## cubic Ta in Im$\bar{3}$m, #229, suspended (110)-oriented film, 3.98 nm in thickness,, 17 atomic layers
PBEsol + non-self-consistent spin-orbit coupling on rescaled r²SCAN geometries results
Fermi-level DOS per atom: 1.31 states/(eV atom)

## the aqueous cleavage of the Si-O bond of Si(NHSiH3)(OSiH3)(OH)-OSiH3 (a cluster model of silicon oxynitride) by HF with H3O⁺, 3 further explicit waters, etchant at 1 mol/L, its parts already together, an alternative to the lowest path found, associative path
PBE0-D3(BJ)/SMD//B3LYP-D4 results
remark: this method missed its lab check
largest free energy barrier at 25 °C measured from the reactants or any preceding minimum: 49.0 kJ mol⁻¹

## gas-phase reaction MoO2Cl2 + HF → MoO2FCl + HCl
transition-state theory on CCSD(T)//PBE0-D3(BJ) results
remark: not checked against measurements; the barrier from the reactants' complex may be much higher
log10 of the reaction frequency per molecule (s⁻¹) in 100 Pa of co-reactant at 200 °C: -2.4
log10 of the reaction frequency per molecule (s⁻¹) in 100 Pa of co-reactant at 300 °C: -1.5
log10 of the reaction frequency per molecule (s⁻¹) in 100 Pa of co-reactant at 400 °C: -0.9

## gas-phase reaction Zn(OAc)2 → Zn(OAc) + OAc
a collision-limit estimate on ωB97M-V//PBE0-D3(BJ) results
remark: not checked against measurements
log10 of the upper limit to the high-pressure-limit rate constant (s⁻¹) at 200 °C: -28.7
log10 of the upper limit to the high-pressure-limit rate constant (s⁻¹) at 300 °C: -20.2
log10 of the upper limit to the high-pressure-limit rate constant (s⁻¹) at 400 °C: -14.2